First-principles data

ωB97M-V//ωB97X-D3(BJ) gives gaseous MoOI2 (name: diiodooxomolybdenum) (remark: not checked against measurements; unsure, as CCSD(T) disagrees) a vertical ionization energy of 8.95 eV. B2GP-PLYP-D3(BJ)//ωB97X-D3(BJ) predicts that the gas-phase ion-pair formation e⁻ + SiH3(tBu) → SiH3⁻ + tBu⁺ + e⁻ (remark: not checked against measurements) has a thermochemical threshold energy at 0 K of 8.76 eV. B2GP-PLYP-D3(BJ)//ωB97X-D3(BJ) predicts that H⁻ production by DEA to gas-phase CH<sub>2</sub>SiH<sub>3</sub> with SiH<sub>3</sub>CH as the neutral fragment (parent molecule: silylmethyl radical) (remark: not checked against measurements) has a thermochemical threshold energy at 0 K of 3.85 eV. DFT-PBEsol gives polar orthorhombic (Pca21) Hf0.5Zr0.5O2 with Gd on 12.5% of the cation sites and compensating vacancies on 3.12% of the O sites ((111) film at +2% biaxial strain, one quasi-random Hf14Zr14Gd4O62 cell) (remark: not checked against measurements; the polar phase is strongly distorted) a mean optical permittivity of 5.17. ωB97M-V//ωB97X-D3(BJ) predicts that loss of F⁺ from gas-phase NbF<sub>3</sub>Cl<sub>2</sub>⁺ leaving neutral NbF<sub>2</sub>Cl<sub>2</sub> (remark: not checked against measurements) has a dissociation energy at 0 K of 11.30 eV. r²SCAN+rVV10//rev-vdW-DF2 gives the reaction BH<sub>3</sub>* + Cl* → BH<sub>2</sub>* + HCl* on Mo(110) precovered with 5.3 Cl per nm² (supercell area of 1.12 nm²) (remark: the same calculation in rev-vdW-DF2 missed its lab check on clean surfaces' barriers; the layer rearranges into a higher form than its reference, and a lower one may exist; an adsorbed state may be short-lived) a reverse activation barrier from the separately adsorbed products of 0.38 eV. ωB97M-V/SMD//B3LYP-D4 with 12 explicit outer waters gives [RuF4(OH)(H2O)]⁻ in aqueous solution (octahedral, triplet) a total intrinsic atomic orbital charge on the outer waters of -0.09 e. LAK on r²SCAN geometries gives a Zn atom (bonded to 4 O at 1.90 to 2.08 Å) in non-crystalline InGaZnO<sub>4</sub> formed by cooling at 3 kelvin per picosecond (sample 4, generated by quenching, no defect introduced) (remark: such values missed their lab check; a learned potential made the glass) a quadrupole coupling C_Q of ⁶⁷Zn of 36.4 MHz. r²SCAN with semicore states gives an O atom (bonded to 3 Ga at 1.80 to 1.90 Å) in amorphous form of Ga<sub>2</sub>O<sub>3</sub> (sample 4, generated by quenching, no defect introduced) (remark: such values missed their lab check; a learned potential made the glass) a quadrupole coupling C_Q of ¹⁷O of 4.89 MHz. ωB97M-V//ωB97X-D3(BJ) gives gaseous InMe(Me-amd) (name: (N,N'-dimethylacetamidinato)(methyl)indium) a In 5p share of the extra electron's orbital in the relaxed anion of 34 %, a In 5s share of the extra electron's orbital in the relaxed anion of 34 %, a C 2p share of the extra electron's orbital in the relaxed anion of 19 % and a root-mean-square radius of the extra electron's orbital in the relaxed anion of 2.2 Å. scalar-relativistic LDA predicts that an isolated pair of neutral Co and Au atoms (lowest electronic state found, relative to the separate atoms) (remark: not checked against measurements) has an interaction energy (1.4 Å apart) of 22.49 eV, an interaction energy (1.5 Å apart) of 12.88 eV, an interaction energy (1.6 Å apart) of 6.721 eV, an interaction energy (1.8 Å apart) of 0.290 eV, an interaction energy (2 Å apart) of -2.293 eV and an interaction energy (2.2 Å apart) of -3.058 eV. DD-r²SCAN predicts that Ge on Si's site next to N on Si's site in diamond cubic Si [Fd-3m] (in its lowest form at each charge) has a relaxation volume (charge -1, Fermi level at the valence band top) of -19.7 Å³, a relaxation volume (charge -1, Fermi level at the conduction band bottom) of -17.0 Å³, a slope of the formation energy with tensile biaxial strain in the (001) plane (charge -1, Fermi level at the valence band top) of 154 meV/%, a slope of the formation energy with tensile strain under uniaxial stress along [110] (charge -1, Fermi level at the valence band top, minimum over orientations) of -4 meV/% and a slope of the formation energy with tensile strain under uniaxial stress along [110] (charge -1, Fermi level at the valence band top, maximum over orientations) of 148 meV/%. HSE06 on r²SCAN geometries predicts that a Ga atom (neighbours O at 1.81, 1.83 and 1.90 Å; nearest metal Ga at 3.06 Å; 2.05 Å from the defect) with the most spin in its sphere at an O vacancy holding one H (charge 0; as H on metal; the missing O was bonded to 3 Ga; nearest metals Ga at 1.6 Å, Ga at 2.1 Å, Ga at 2.1 Å, Zn at 3.4 Å and Ga at 3.5 Å) in amorphous GaZnO_x (Ga/Zn = 2/1) (remark: not checked against measurements; a learned potential made the glass; this method's Ga and In couplings were 30 to 70% too small in two measured radicals; the isotropic part lacks core polarization; this form is never the stable one in HSE06) has an isotropic ⁶⁹Ga hyperfine coupling of 1052 MHz, a principal ⁶⁹Ga hyperfine value (smallest in size) of 999 MHz, a principal ⁶⁹Ga hyperfine value (middle in size) of 1001 MHz and a principal ⁶⁹Ga hyperfine value (largest in size) of 1156 MHz. r²SCAN-D4//PBE0-D3(BJ) predicts that the gas-phase reaction RhCl3 + NH3 → RhCl2(NH2) + HCl (remark: not checked against measurements; a ground state's spin is unsure) has a reaction enthalpy at 298 K of 2.0 kJ/mol. rev-vdW-DF2 predicts that gaseous Pd(C10H5F7NO)2 (C10H5F7NO has SMILES [O-]C(=Cc1ccccn1)C(F)(F)C(F)(F)C(F)(F)F) (from the crystal with space group P21/c, 2 formula units per primitive cell) has a dipole moment of 1.95 D, a mean Pd-O bond length of 1.991 Å and a mean Pd-N bond length of 2.050 Å. DFT (LDA) gives an α-In<sub>2</sub>Se<sub>3</sub> homobilayer (both tetrahedrally coordinated sides at the outer surfaces) switching from AbBcA BaCcB to AbBcA CbAaC by interlayer sliding (compressed along the stacking direction at 2 GPa, stacking written bottom first, anions in caps) (remark: not checked against measurements; a layer's own planes slip at some shifts, so it may keep its form only by symmetry) a lattice constant (fixed at the lone layer's) of 3.982 Å, a change in the electrostatic potential step (vacuum above minus below) of -119.6 mV and a switchable 2D polarization (half the magnitude of the change in the vertical dipole per area) of 0.529 pC/m. LAK on r²SCAN geometries gives a Ga atom (bonded to 4 O; 3.39 Å from the defect) at an O vacancy holding two H (charge +2; as one H on metal and a hydroxyl; the missing O was bonded to 4 In; nearest metals In at 2.1 Å, In at 2.3 Å, In at 2.6 Å, In at 2.6 Å and In at 3.3 Å) in amorphous 4:2:3 indium-gallium-zinc oxide (remark: such values missed their lab check; a learned potential made the glass) a quadrupole coupling C_Q of ⁷¹Ga of 15.4 MHz. DD-r²SCAN + one-dimensional multiphonon theory with HSE06 coupling gives the In<sub>Zr</sub> defect in monoclinic ZrO<sub>2</sub> (total magnetic moment 1 μB for q = 0 and 0 μB for q = -1) (remark: the same atoms are lower as another defect; the host also self-traps holes; from an extrapolated curve; near or past the s-wave limit, so it only shows fast capture; such values missed their lab check badly, and real capture can be far faster) a direct multiphonon capture cross-section at 300 K (hole capture at charge -1) of 1.1e-12 cm². PBE0-D3(BJ)/SMD//B3LYP-D4 gives the aqueous cleavage of the Si-Ge bond of SiH(GeH3)(SiH3)-GeH3 (a cluster model of SiGe) by HF2⁻ (3 further explicit waters, etchant at 1 mol/L, associative path) (remark: this method missed its lab check; ωB97M-V's barriers for Ge and SiGe are far above those from measured etch rates) a Gibbs energy barrier at 25 °C (largest rise from the reactants or any minimum reached first) of 107.4 kJ/mol and a log10 of the Eyring rate per bond in s⁻¹ (25 °C, 1 mol/L of etchant) of -6.0. DFT-PBEsol gives interstitial B in β-Si3N4 [P63/m] (in the lowest form on its migration path) (remark: a rival form or path lies close; not checked against measurements) a lowest principal value of the elastic dipole (positive if it expands the crystal) (charge -1, Fermi level at the valence band top) of 1.4 eV, a middle principal value of the elastic dipole (positive if it expands the crystal) (charge -1, Fermi level at the valence band top) of 16.4 eV and a highest principal value of the elastic dipole (positive if it expands the crystal) (charge -1, Fermi level at the valence band top) of 29.6 eV. harmonic transition-state theory on optB88-vdW//rev-vdW-DF2 gives the reaction Ru(CH2CHCHCH2)(PhEt)* + O* → Ru(CH2CHCHCH2)* + cyclo[C(CH2CH3)(O)CHCHCHCHCH]* on Ru(0001) (PhEt: ethylbenzene) (remark: the same calculation in rev-vdW-DF2 missed its lab check on barriers; the path may rise further; only an estimate, as no saddle converged) a log10 of the forward rate constant in s⁻¹ (200 °C, per site at unit coverages) of -4.9, a log10 of the forward rate constant in s⁻¹ (300 °C, per site at unit coverages) of -1.7, a log10 of the forward rate constant in s⁻¹ (400 °C, per site at unit coverages) of 0.5 and a log10 of the backward rate constant in s⁻¹ (300 °C, per site at unit coverages) of 2.5. r²SCAN+rVV10 gives a surface Ir atom (bonded to H and 9 Ir; 1.2 Å below the adsorbate-free surface's top heavy atom) beside reacted PH3 (split into HP (on Ir and O), OH (with O from the slab, with no bond to the surface) and H (on Ir)) on p(2×2)-O/Ir(111) (0.25 ML, fcc hollow) (coverage 0.98 × 10¹⁴ cm⁻²) (remark: other products may be lower) a bond length Ir-H of 1.84 Å, a shortest bond length Ir-Ir of 2.68 Å and a longest bond length Ir-Ir of 2.77 Å. HSE06 + Boltzmann transport with a constant relaxation time gives YAlSi [Cmcm] (r2SCAN structure, axes a < c < b) (remark: the same calculation in r2SCAN missed its lab check on Hall coefficients for a constant mean free path; the mean Hall coefficient's sign depends on the scattering that is assumed; so anisotropic that a polycrystal's value can lie far from the mean) an ordinary weak-field Hall coefficient at 295 K (negative if electron-like) (field along a) of -2.41 ×10⁻¹⁰ m³/C, an ordinary weak-field Hall coefficient at 295 K (negative if electron-like) (field along b) of -3.39 ×10⁻¹⁰ m³/C, an ordinary weak-field Hall coefficient at 295 K (negative if electron-like) (field along c) of 4.34 ×10⁻¹⁰ m³/C and an ordinary weak-field Hall coefficient at 295 K (negative if electron-like) (averaged over directions) of -0.486 ×10⁻¹⁰ m³/C. r²SCAN+rVV10 gives the reaction Cl* → Cl(g) (desorption of a radical) at a surface Ga atom on N-adatom-decorated GaN(0001)-(2×2) covered with H apart from the reacting site (1.05 nm² supercell) a length of the Ga-Cl bond before it breaks of 2.23 Å.